{"compound": "C", "space_group": "No. 227", "system": "cleavage along the (310) plane, one atomic layer split between the two cleavage faces", "method": "r2SCAN", "remark": "this cut was chosen for its relaxed work, and a flat one may break fewer bonds", "decohesion energy without relaxation at a separation of 1.05 Å beyond the equilibrium interplanar spacing [J/m2]": 14.192, "decohesion energy without relaxation at a separation of 1.4 Å beyond the equilibrium interplanar spacing [J/m2]": 16.229, "decohesion energy without relaxation at a separation of 1.9 Å beyond the equilibrium interplanar spacing [J/m2]": 16.390, "decohesion energy without relaxation at a separation of 2.6 Å beyond the equilibrium interplanar spacing [J/m2]": 16.387, "decohesion energy without relaxation at a separation of 3.6 Å beyond the equilibrium interplanar spacing [J/m2]": 16.447, "rigid separation energy in the large-separation limit [J/m2]": 16.999}
{"compound": "surface-fluorinated monoclinic HfO2(-111) (F coverage: 18.3 atoms/nm²)", "system": "reaction Hf(CO)* + CO(g) → Hf(CO)2* at a top Hf atom (originally bonded to 6 F; already out on the surface, 6.3 Å from its lattice site), for a reconstructed variant of the surface, lateral cell area 1.31 nm²", "method": "r2SCAN+rVV10", "remark": "not checked against measurements; a state may be metastable; the surface has many rebuilt forms, and lower ones may exist; the surface is metastable, as it has a lower form", "reaction energy ΔE for taking up the ligand [eV]": -0.39}
{"compound": "Ga dangling bond (backed by three N) with added SH near the interface of Al2SiO5 on GaN(0001)", "system": "0.8 Å deep in GaN, interface 1, Ga-face (0001) GaN/Al2SiO5", "method": "HSE06", "remark": "one site in one model; a metastable level; a lower structure may be missing; the passivant also bonds to other atoms; a nearby site is lower; a lower state of another sort isn't counted; its depth differs with its charge; this method missed its lab check", "Fermi level position above the GaN VBM where the stable charge state changes between +1 and 0 [eV]": 0.83}
{"compound": "indium gallium oxide (amorphous, 1 In per 1 Ga)", "system": "O atom (bonded to 3 In and 1 Ga; to 3 In without the defect; 3.03 Å from the defect) at an O vacancy holding one H (charge +1; as H on metal; the missing O was bonded to 3 In and 1 Ga; nearest metals In at 2.5 Å, In at 2.5 Å, In at 2.7 Å, Ga at 2.7 Å and In at 3.0 Å)", "method": "HSE06 on r2SCAN geometries", "remark": "such values missed their lab check; a learned potential made the glass; includes a lasting rearrangement of the glass", "¹⁷O C_Q [MHz]": 3.42}
{"compound": "3C-SiC", "space_group": "F-43m", "system": "Ag on Si's site, 3C polytype, charge -2, spin 1/2, about C3v symmetry, nucleus: C with 3 Si at 1.83 to 1.84 Å and 1 Ag at 2.16 Å, with the most spin", "method": "PBEsol on HSE06 geometries", "remark": "a mean over unlike nuclei or directions", "¹³C isotropic hyperfine parameter a_iso [MHz]": 27.6, "¹³C anisotropic hyperfine parameter b (A∥ = a + 2b) [MHz]": 30.0, "net unpaired spin inside the atomic Voronoi polyhedron [electrons]": 0.318}
{"compound": "diamond cubic Si", "space_group": "No. 227", "system": "Ge–F defect pair (Ge_Si–F_i), net magnetization 1 μB (q = 0), 0 μB (q = -1), metastable geometry for q = -1", "method": "HSE06", "remark": "one charge is never the lowest (negative U); it has rearranged away from the named sites; the pair isn't bound at some charges; one charge would lose its carrier to a band", "(1-/0) level relative to the valence band maximum [eV]": 1.18, "(1-/0) level's depth below the conduction band minimum [eV]": -0.04}
{"compound": "perovskite compound RbNbO3", "system": "stress-free, space group Amm2, pseudocubic axes a ≤ b ≤ c", "method": "r2SCAN+rVV10", "remark": "not checked against measurements; the perovskite cell is probably only metastable; one mode may be slightly unstable", "average inter-octahedral bond angle at the shared anions [degrees]": 170.2, "greatest deviation of any interaxial angle from 90° [degrees]": 0.3}
{"compound": "amorphous multicomponent oxide with In, Ga and Zn cations in a mole ratio of 3:1:1", "system": "In atom (with a share of the trapped electrons; neighbours O at 2.05, 2.14, 2.26 and 2.26 Å; nearest metal In at 3.01 Å; 1.89 Å from the defect) at an O vacancy (charge 0; the missing O was bonded to 3 In; nearest metals In at 1.7 Å, In at 1.9 Å, In at 2.0 Å, In at 3.6 Å and Zn at 3.7 Å)", "method": "HSE06 on r2SCAN geometries", "remark": "such values missed their lab check, which had only other elements; a learned potential made the glass", "nuclear quadrupole interaction constant C_Q(¹¹⁵In) [MHz]": -181, "EFG asymmetry parameter η": 0.32}
{"compound": "gaseous ZrH(vinyl)3", "system": "name: hydridotrivinylzirconium", "method": "ωB97M-V without VV10//ωB97X-D3(BJ)", "permanent electric dipole moment [D]": 0.16}
{"compound": "amorphous HfO2 on monolayer WSe2", "system": "O atom (bonded to 1 Hf at 1.78 Å; 0.0 Å from the defect's centre; 1.0 Å into the amorphous HfO2 from the interface) at an O dangling bond (backed by one Hf) (charge -1; 1.0 Å into the amorphous HfO2 from the interface) in a stack", "method": "HSE06 on HSE06+D3(BJ) geometries", "remark": "one small model of the interface", "O IAO charge (ground state) [e]": -0.74}
{"compound": "diffusion of the interstitial C along the coincidence interface of tetragonal MoSi2(110) with β-Si3N4(0001)", "system": "coincidence-site match of 3:1 surface cells, θ = 29.9°, Si3N4 strain 3.1%, 2.8%", "method": "r2SCAN", "remark": "this method missed its lab check; an idealized interface", "ΔEm ([-111]) [eV]": 2.89, "migration energy barrier for the in-plane direction perpendicular to [-111] [eV]": 2.83, "lowest activation energy for migration along the boundary minus that in the bulk [eV]": 2.31, "migration barrier in the easiest direction minus the bulk's, plus the segregation energy [eV]": -2.55}
{"compound": "alpha-cristobalite SiO2 (101) surface carrying 4.9 × 10¹⁴ single silanols/cm²", "system": "band of the skeletal bend at N bonded to two C and Hf (mixed with the Hf-N stretch of N bonded to two C and Hf; bend of OH bonded to Hf and Zr; one mode per cell) at the reacting site after the step Zr-O-H* + Hf(NMe2)4 → Zr-O-Hf(NMe2)3* + HNMe2 (earlier: ZrCl4 binds at O-H and loses Cl as HCl, then H2O replaces the grafted group's Cl with OH, releasing HCl (three times)), cell area 1.6 nm²", "method": "r2SCAN+rVV10", "remark": "the product may have lower forms", "participation of the named motion in the band [%]": 27}
{"compound": "polar orthorhombic (Pca21) Hf0.75Zr0.25O2 with Ti on 3.12% of the cation sites", "system": "stress-free, one quasi-random Hf23Zr8TiO64 cell, lowest unconstrained path found for polarization reversal in 32 formula units", "method": "r2SCAN+rVV10", "remark": "not checked against measurements", "switching barrier Eb [meV per formula unit]": 57.3}
{"compound": "amorphous In-Ga oxide (In:Ga = 1:2)", "system": "O atom (bonded to 2 In and 1 Ga; 2.72 Å from the defect) at an O vacancy holding one H (charge -1; as H on metal; the missing O was bonded to 2 Ga; nearest metals Ga at 1.4 Å, Ga at 1.7 Å, Ga at 2.6 Å, In at 2.9 Å and In at 3.5 Å)", "method": "r2SCAN", "remark": "not checked against measurements; a learned potential made the glass; metals trap two of the electrons, and in HSE06 such forms are almost never as stable as charge +1; without the cell's charged background, about 0.2 eV higher per unit of positive charge; with the core hole its sign may differ", "O 1s BE shift (initial state only) vs. mean O BE of the defect-free film [eV]": -0.25, "O 1s binding energy shift in the initial-state approximation, relative to the same atom without the defect [eV]": -0.28}
{"compound": "the second intermediate in the aqueous cleavage of the Si-Si bond of Si(SiH3)2(OH)-SiH3 (a cluster model of silicon) by OH⁻", "system": "2 further explicit waters, etchant at 1 mol/L, associative path; at this point: with the bond broken and a new group on the center", "method": "ωB97M-V/SMD//B3LYP-D4", "IAO atomic charge at the Si centre [e]": 1.04, "q_IAO(leaving Si) [e]": -0.25}
{"compound": "cubic Y2O3", "space_group": "No. 206", "system": "Ni incorporated on the Y sublattice (Ni_Y), yttrium site having 6 oxygen neighbours, mean distance 2.28 Å, excess of spin-up over spin-down worth 2 μB at charge -1 and 1 μB at charge -2, charge -1 relaxed to a metastable form", "method": "DD-r2SCAN", "remark": "one vibration describes it poorly; the host also self-traps holes; such values missed their lab check", "free-to-bound emission linewidth at 0 K (hole capture in charge state -2) [eV]": 0.47}
{"compound": "cubic SrTiO3", "space_group": "No. 221", "system": "Ag incorporated on the Sr sublattice (Ag_Sr)", "method": "HSE06", "remark": "less sure for a partly filled d or f shell; the host's gap is unsure", "(1-/3+) level relative to the valence band maximum [eV]": 0.65, "(1-/3+) level's depth below the conduction band minimum [eV]": 2.68}
{"compound": "hydroxylated MgO(111), with 13.1 bridging OH per nm²", "system": "O atom (in C5H7O2, which has no bond to the surface; bonded to C; accepting 2 H bonds from O; one of 2 alike) of reacted acetylacetone (enol) (split into C5H7O2 (with no bond to the surface) and H (on O)), coverage 1.09 per nm²", "method": "r2SCAN on r2SCAN+rVV10 geometries", "remark": "other products may be lower", "Bader charge on O in the ground state [e]": -1.24, "Bader atomic charge q(O) in the core-hole final state, hole charge counted [e]": -0.74, "Bader electrons gained by the adsorbate upon core-hole creation (overestimates the charge transfer)": 0.11, "difference between the highest and lowest initial-state O 1s shifts of like atoms [eV]": 0.07}
{"compound": "a C vacancy near the interface of nitrided SiO2 on the polar faces of 4H-SiC", "system": "1.3 Å into the 4H-SiC from interface 1, the Si face, (0001), of 4H-SiC against nitrided SiO2, at a site bonded to 4 Si", "method": "HISS", "remark": "one site in one model; the defect moves or rebonds away from this site; the same calculation in HSE06 missed its lab check", "U_eff (q = +1) [eV]": 0.43, "U_eff (q = 0) [eV]": 0.81}
{"compound": "silicon oxycarbide (amorphous, 9 at% C, 0 at% H, model formula Si42C10O64)", "system": "reaction Si-C + H2S → Si-SH + H-C of one molecule with one Si-C bond, 3 typical bonds, averaged", "method": "rev-vdW-DF2 on r2SCAN+rVV10 geometries", "remark": "the same calculation in r2SCAN+rVV10 missed its lab check on reaction energies; the glass is a bond-switching model; many such bonds gave no path", "reaction energy relative to the gas-phase molecule and the pristine glass (negative = exothermic) [eV]": 1.14}
{"compound": "vapor-phase ligand metathesis of SiHI2CH3 with Al(CH3)3 giving SiI2(CH3)2 and AlH(CH3)2", "method": "ωB97M-V//ωB97X-D3(BJ)", "quantum tunnelling correction factor at 100 °C from the Eckart model for the highest transition state": 1, "quantum tunnelling correction factor at 200 °C from the Eckart model for the highest transition state": 1, "quantum tunnelling correction factor at 300 °C from the Eckart model for the highest transition state": 1, "quantum tunnelling correction factor at 400 °C from the Eckart model for the highest transition state": 1}
{"compound": "monoclinic (P21/c) Hf0.75Zr0.25O2 with Al on 6.25% of the cation sites and compensating vacancies on 1.56% of the O sites", "system": "stress-free, one quasi-random Hf23Zr7Al2O63 cell", "method": "r2SCAN", "mean static k value at fixed strain": 17.8, "smallest principal static relative permittivity, strain-clamped": 15.0, "intermediate principal component of the static permittivity tensor (clamped)": 18.2, "maximum principal value of the clamped static dielectric tensor (constant strain)": 20.1}
{"compound": "amorphous Ga-Zn oxide (Ga:Zn = 5:1)", "system": "O atom (neighbours Ga at 1.87 Å (which has 4 O), Ga at 1.89 Å (4 O), Ga at 2.03 Å (5 O), Zn at 2.49 Å (5 O)), defect-free, quenched sample 8, 1 eV broadening, energy scale calibrated to ZnO's measured peak", "method": "r2SCAN with a full core hole", "remark": "not checked against measurements; a learned potential made the glass", "peak absorption cross section at the oxygen K edge (1st peak out of 2) [Mb]": 1.19, "peak absorption cross section at the oxygen K edge (2nd peak out of 2) [Mb]": 0.84}
{"compound": "gallium zinc oxide (amorphous, 1 Ga per 1 Zn)", "system": "Ga atom (bonded to 4 O; 3.17 Å from the defect) at interstitial H (charge -1; as a hydroxyl; nearest metals Zn at 2.4 Å, Ga at 2.4 Å, Zn at 2.4 Å, Zn at 2.6 Å and Ga at 3.2 Å)", "method": "HSE06 on r2SCAN geometries", "remark": "such values missed their lab check; a learned potential made the glass; metals trap two of the electrons; includes a lasting rearrangement of the glass", "C_Q(⁷¹Ga) [MHz]": 16.9}